Computed values

crystal & space group & case & functional & remark & result \\
\hline
anatase TiO2 & I41/amd & vanadium (V, which isn't a vacancy) on Ti's site, charge -1, spin 1, about C2v symmetry, nucleus: Ti with 6 O at 1.93 to 2.01 Å, 3.0 Å from the atom with the most spin, mean of 2 alike & r2SCAN on HSE06 geometries & not checked against measurements & ⁴⁷Ti quadrupolar coupling constant 1.80 MHz \\
tetragonal SrTiO$_3$ & - & pair made of fluorine incorporated on the oxygen sublattice and aluminum incorporated on the titanium sublattice, charge +1, spin 1/2, on the O site with 4 Sr and 2 Ti at a mean 2.49 Å, about C1 symmetry, nucleus: Ti with 6 O at 1.85 to 2.18 Å, 2.18 Å from the atom with the most spin & r2SCAN on HSE06 geometries & some of the distortion may be the host's own & ⁴⁷Ti quadrupolar coupling constant 20.2 MHz; local spin population from Voronoi analysis -0.010 electrons \\